DFT results

Q: What does MS2 give for GeTiO4 in P21?
A: The calculated energy band gap is 4.6 eV.

Task: estimate the PBEsol result for InGa3N4 (indium gallium nitride) in P3m1.
Answer: V/N 12 Å^3/atom